Calculated properties

CsCeSe₂O₈ (P3̄) | r2SCAN | electron DOS effective mass: 14 m_e | conduction band effective density of states Nc at 300 K: 1.3e+21 cm^-3 | separation between the lowest conduction band and the next one of the same spin: 0.00 eV | hole DOS effective mass: 28 m_e | valence band effective density of states Nv at 300 K: 3.7e+21 cm^-3
LiBaCoF6 (P21/c) | r2SCAN+U | electron DOS effective mass: 41 m_e | conduction band effective density of states Nc at 300 K: 6.7e+21 cm^-3 | separation between the lowest conduction band and the next one of the same spin: 0.00 eV | effective hole mass: 43 m_e | hole DOS effective mass: 19 m_e | valence band effective density of states Nv at 300 K: 2.1e+21 cm^-3
Cr₂MnAg₂S₆ (C2/m) | r2SCAN | electron DOS effective mass: 3.1 m_e | conduction band effective density of states Nc at 300 K: 1.3e+20 cm^-3 | separation between the lowest conduction band and the next one of the same spin: 0.16 eV | effective hole mass: 2.4 m_e | hole DOS effective mass: 2.8 m_e | valence band effective density of states Nv at 300 K: 1.2e+20 cm^-3
Li₆NiCoC₂O₁₄P₂ (Pm) | r2SCAN+U | electron DOS effective mass: 19 m_e | conduction band effective density of states Nc at 300 K: 2.1e+21 cm^-3 | separation between the lowest conduction band and the next one of the same spin: 0.18 eV | hole DOS effective mass: 18 m_e | valence band effective density of states Nv at 300 K: 2e+21 cm^-3 | VB1–VB2 splitting in the spin channel of the VBM: 0.00 eV
K6Na3GaSb4 (P63/mmc) | r2SCAN+rVV10 | electron DOS effective mass: 0.70 m_e | conduction band effective density of states Nc at 300 K: 1.5e+19 cm^-3 | energy of the next conduction band above the lowest one: 0.00 eV | effective hole mass: 1.2 m_e | hole DOS effective mass: 3.1 m_e | valence band effective density of states Nv at 300 K: 1.4e+20 cm^-3
C₆H₁₄N₄S₂ (P1̄) | r2SCAN+rVV10 | electron DOS effective mass: 8.6 m_e | conduction band effective density of states Nc at 300 K: 6.3e+20 cm^-3 | energy of the next conduction band above the lowest one: 0.00 eV | hole DOS effective mass: 19 m_e | valence band effective density of states Nv at 300 K: 2.1e+21 cm^-3 | splitting of the top two valence bands: 0.03 eV
Fr2NaRhF6 (Fm-3m) | r2SCAN | electron DOS effective mass: 4.9 m_e | conduction band effective density of states Nc at 300 K: 2.7e+20 cm^-3 | energy of the next conduction band above the lowest one: 0.23 eV | splitting of the top two valence bands: 0.00 eV
ZrCrAgS₄ (P2/m) | r2SCAN | electron DOS effective mass: 1.4 m_e | conduction band effective density of states Nc at 300 K: 4e+19 cm^-3 | separation between the lowest conduction band and the next one of the same spin: 0.07 eV | effective hole mass: 0.51 m_e | hole DOS effective mass: 0.87 m_e | valence band effective density of states Nv at 300 K: 2e+19 cm^-3
SrLiSeBr (R3̄m) | r2SCAN+rVV10 | electron DOS effective mass: 1.5 m_e | conduction band effective density of states Nc at 300 K: 4.6e+19 cm^-3 | energy of the next conduction band above the lowest one: 0.23 eV | effective hole mass: 2.1 m_e | hole DOS effective mass: 3.7 m_e | valence band effective density of states Nv at 300 K: 1.8e+20 cm^-3
In₃AsP₂ (Cc) | r2SCAN+rVV10 | electron DOS effective mass: 0.057 m_e | conduction band effective density of states Nc at 300 K: 3.4e+17 cm^-3 | energy of the next conduction band above the lowest one: 0.79 eV | effective hole mass: 0.47 m_e | hole DOS effective mass: 1.2 m_e | valence band effective density of states Nv at 300 K: 3.3e+19 cm^-3
Mg₂CeH₇ (P4₁2₁2) | r2SCAN | electron DOS effective mass: 15 m_e | conduction band effective density of states Nc at 300 K: 1.4e+21 cm^-3 | separation between the lowest conduction band and the next one of the same spin: 0.00 eV | ΔE from CBM to opposite-spin CBM: 0.33 eV | effective hole mass: 21 m_e | hole DOS effective mass: 8.1 m_e
Na2CoGeO4 (Pmn21) | r2SCAN+U | electron DOS effective mass: 0.42 m_e | conduction band effective density of states Nc at 300 K: 6.9e+18 cm^-3 | separation between the lowest conduction band and the next one of the same spin: 1.45 eV | effective hole mass: 17 m_e | hole DOS effective mass: 13 m_e | valence band effective density of states Nv at 300 K: 1.2e+21 cm^-3
B1 lead selenide | HSE06 + SOC | electron DOS effective mass: 0.14 m_e | conduction band effective density of states Nc at 300 K: 1.3e+18 cm^-3 | effective hole mass: 0.074 m_e | hole DOS effective mass: 0.15 m_e | valence band effective density of states Nv at 300 K: 1.4e+18 cm^-3; vs experiment: hole mass 0.34 m_e (halite)
C24H16HgMn2N4S6Sb2 (P-1) | r2SCAN+rVV10 | electron DOS effective mass: 6.4 m_e | conduction band effective density of states Nc at 300 K: 4e+20 cm^-3 | separation between the lowest conduction band and the next one of the same spin: 0.00 eV | effective hole mass: 40 m_e | hole DOS effective mass: 10 m_e | valence band effective density of states Nv at 300 K: 8.5e+20 cm^-3
PaGaSrO₅ (C2/c) | r2SCAN | electron DOS effective mass: 26 m_e | conduction band effective density of states Nc at 300 K: 3.3e+21 cm^-3 | energy of the next conduction band above the lowest one: 0.00 eV | effective hole mass: 2.0 m_e | hole DOS effective mass: 3.9 m_e | valence band effective density of states Nv at 300 K: 1.9e+20 cm^-3
barium superoxide (P2₁/c) | r2SCAN | electron DOS effective mass: 6.2 m_e | conduction band effective density of states Nc at 300 K: 3.8e+20 cm^-3 | separation between the lowest conduction band and the next one of the same spin: 0.00 eV | ΔE from CBM to opposite-spin CBM: 3.93 eV | effective hole mass: 7.0 m_e | hole DOS effective mass: 5.6 m_e
C10H6Cu2N4 (C2/c) | r2SCAN+rVV10 | electron DOS effective mass: 4.9 m_e | conduction band effective density of states Nc at 300 K: 2.7e+20 cm^-3 | energy of the next conduction band above the lowest one: 0.14 eV | effective hole mass: 4.0 m_e | hole DOS effective mass: 11 m_e | valence band effective density of states Nv at 300 K: 9.3e+20 cm^-3
CeLa₂Cs₂O₆ (C2/m) | r2SCAN | electron DOS effective mass: 41 m_e | conduction band effective density of states Nc at 300 K: 6.6e+21 cm^-3 | energy of the next conduction band above the lowest one: 0.20 eV | effective hole mass: 3.6 m_e | hole DOS effective mass: 7.8 m_e | valence band effective density of states Nv at 300 K: 5.4e+20 cm^-3
CdPmTlCl₆ (P3̄1c) | r2SCAN+rVV10 | electron DOS effective mass: 0.86 m_e | conduction band effective density of states Nc at 300 K: 2e+19 cm^-3 | energy of the next conduction band above the lowest one: 0.07 eV | effective hole mass: 1.4 m_e | hole DOS effective mass: 2.1 m_e | valence band effective density of states Nv at 300 K: 7.6e+19 cm^-3
ScAc₃P₂N₆ (P3̄m1) | r2SCAN | electron DOS effective mass: 1.0 m_e | conduction band effective density of states Nc at 300 K: 2.6e+19 cm^-3 | energy of the next conduction band above the lowest one: 1.06 eV | effective hole mass: 1.7 m_e | hole DOS effective mass: 2.2 m_e | valence band effective density of states Nv at 300 K: 8.3e+19 cm^-3
ordered Cs₀.₅Rb₀.₅ClF₄ (I4̄) | r2SCAN | electron DOS effective mass: 11 m_e | conduction band effective density of states Nc at 300 K: 9.2e+20 cm^-3 | energy of the next conduction band above the lowest one: 0.01 eV | effective hole mass: 5.0 m_e | hole DOS effective mass: 4.9 m_e | valence band effective density of states Nv at 300 K: 2.8e+20 cm^-3
C10H11BrO3 (Cc) | r2SCAN+rVV10 | electron DOS effective mass: 13 m_e | conduction band effective density of states Nc at 300 K: 1.2e+21 cm^-3 | energy of the next conduction band above the lowest one: 0.00 eV | effective hole mass: 11 m_e | hole DOS effective mass: 13 m_e | valence band effective density of states Nv at 300 K: 1.2e+21 cm^-3
NpLa₂Rb₃Se₆ (C2/m) | r2SCAN+rVV10 | electron DOS effective mass: 0.88 m_e | conduction band effective density of states Nc at 300 K: 2.1e+19 cm^-3 | separation between the lowest conduction band and the next one of the same spin: 0.24 eV | ΔE from CBM to opposite-spin CBM: 0.14 eV | effective hole mass: 4.2 m_e | hole DOS effective mass: 3.4 m_e
TaZr₂TlO₈ (Cmmm) | r2SCAN | electron DOS effective mass: 0.56 m_e | conduction band effective density of states Nc at 300 K: 1e+19 cm^-3 | energy of the next conduction band above the lowest one: 1.98 eV | effective hole mass: 2.3 m_e | hole DOS effective mass: 2.2 m_e | valence band effective density of states Nv at 300 K: 8.1e+19 cm^-3
PuScNa₂Te₄ (P2/m) | r2SCAN+rVV10 | electron DOS effective mass: 11 m_e | conduction band effective density of states Nc at 300 K: 9.3e+20 cm^-3 | separation between the lowest conduction band and the next one of the same spin: 0.00 eV | effective hole mass: 0.51 m_e | hole DOS effective mass: 0.70 m_e | valence band effective density of states Nv at 300 K: 1.5e+19 cm^-3
Tl₃YB₂O₆ (P3̄m1) | r2SCAN | electron DOS effective mass: 4.1 m_e | conduction band effective density of states Nc at 300 K: 2.1e+20 cm^-3 | energy of the next conduction band above the lowest one: 0.03 eV | effective hole mass: 2.8 m_e | hole DOS effective mass: 4.6 m_e | valence band effective density of states Nv at 300 K: 2.5e+20 cm^-3
KBe₂B₃O₇ (Pmn2₁) | r2SCAN | electron DOS effective mass: 0.66 m_e | conduction band effective density of states Nc at 300 K: 1.3e+19 cm^-3 | energy of the next conduction band above the lowest one: 0.10 eV | effective hole mass: 29 m_e | hole DOS effective mass: 25 m_e | valence band effective density of states Nv at 300 K: 3.1e+21 cm^-3
strontium thioaluminate (Fddd) | r2SCAN | electron DOS effective mass: 0.86 m_e | conduction band effective density of states Nc at 300 K: 2e+19 cm^-3 | energy of the next conduction band above the lowest one: 0.06 eV | effective hole mass: 1.2 m_e | hole DOS effective mass: 2.4 m_e | valence band effective density of states Nv at 300 K: 9.2e+19 cm^-3
CuLa₂CsS₄ (Cmcm) | r2SCAN+rVV10 | electron DOS effective mass: 0.92 m_e | conduction band effective density of states Nc at 300 K: 2.2e+19 cm^-3 | energy of the next conduction band above the lowest one: 0.00 eV | effective hole mass: 3.1 m_e | hole DOS effective mass: 5.4 m_e | valence band effective density of states Nv at 300 K: 3.2e+20 cm^-3
ScCsO₂ (I4̄2d) | r2SCAN | electron DOS effective mass: 0.41 m_e | conduction band effective density of states Nc at 300 K: 6.5e+18 cm^-3 | energy of the next conduction band above the lowest one: 0.68 eV | effective hole mass: 2.2 m_e | hole DOS effective mass: 3.3 m_e | valence band effective density of states Nv at 300 K: 1.5e+20 cm^-3
LiInC₂N₄ (Pbcn) | r2SCAN | electron DOS effective mass: 3.2 m_e | conduction band effective density of states Nc at 300 K: 1.5e+20 cm^-3 | energy of the next conduction band above the lowest one: 0.00 eV | effective hole mass: 1.5 m_e | hole DOS effective mass: 7.3 m_e | valence band effective density of states Nv at 300 K: 4.9e+20 cm^-3
W₆PCl₁₇ (C2) | r2SCAN+U+rVV10 | electron DOS effective mass: 14 m_e | conduction band effective density of states Nc at 300 K: 1.4e+21 cm^-3 | separation between the lowest conduction band and the next one of the same spin: 0.00 eV | effective hole mass: 15 m_e | hole DOS effective mass: 8.6 m_e | valence band effective density of states Nv at 300 K: 6.3e+20 cm^-3